Q: What does r2SCAN with HSE06's shift give for non-crystalline Te0.34Ge0.3As0.27Sb0.09 (remark: a learned potential made the glass; this method failed a lab check: Tauc gap, between like materials)?
A: The calculated Tauc gap is 0.605 eV.

Q: What does r2SCAN with HSE06's shift give for amorphous Si78Sr22 oxynitride with 59% N (remark: a learned potential made the glass)?
A: The calculated Tauc gap is 4.57 eV and the n at 633 nm is 1.816.

Task: estimate the r2SCAN with HSE06's shift result for non-crystalline HfTiOx (Hf:Ti = 81:19) (remark: a learned potential made the glass).
Answer: calculated Tauc gap 4.49 eV and n at 633 nm 2.154

Q: What does r2SCAN with HSE06's shift give for non-crystalline Si0.76Sr0.14Al0.05B0.05Ox (remark: a learned potential made the glass)?
A: The calculated Tauc gap is 6.83 eV and the n at 633 nm is 1.515.

Task: estimate the r2SCAN with HSE06's shift result for non-crystalline S0.4Ge0.33Se0.27 (remark: a learned potential made the glass; this method failed a lab check: Tauc gap, between like materials).
Answer: calculated Tauc gap 1.92 eV

Q: What does r2SCAN with HSE06's shift give for non-crystalline Si0.94P0.06Ox (remark: a learned potential made the glass)?
A: The calculated Tauc gap is 7.62 eV and the n at 633 nm is 1.467.

Task: estimate the r2SCAN with HSE06's shift result for non-crystalline aluminum hafnium silicon oxynitride (Al0.38Hf0.33Si0.29O0.813N0.665) (remark: a learned potential made the glass).
Answer: calculated Tauc gap 4.08 eV and n at 633 nm 2.034

Q: What does r2SCAN with HSE06's shift give for non-crystalline hafnium aluminum oxynitride (Hf0.77Al0.23O1.394N0.327) (remark: a learned potential made the glass)?
A: The calculated Tauc gap is 3.96 eV and the n at 633 nm is 2.161.